| crystal | symmetry | functional | density of states at the Fermi energy [per eV per atom] |
|---|---|---|---|
| PtMoTa2 | P4/mmm | DFT-r2SCAN | 0.77 |
| Au4Pt3Ca2 | Fmmm | DFT-r2SCAN | 0.28 |
| ZnCuYCa | P4mm | DFT-r2SCAN | 0.58 |
| ordered Ba0.5Sr0.5Si | Amm2 | DFT-r2SCAN | 0.27 |
| Ir2HoSi2 | I4/mmm | DFT-r2SCAN | 0.35 |
| CrNiTe2 | P21/c | r2SCAN+rVV10 | 0.28 |
| VRuAg2 | P4/nmm | DFT-r2SCAN | 0.50 |
| GaIrNiNb | I-4m2 | DFT-r2SCAN | 0.13 |
| Ir3MnNp2 | R-3m | DFT-r2SCAN | 0.95 |
| Ni7Co3 | C2/m | DFT-r2SCAN | 0.89 |
| SnPd9Mg2 | I4mm | DFT-r2SCAN | 0.76 |
| Ru5FeHf6 | Immm | DFT-r2SCAN | 0.21 |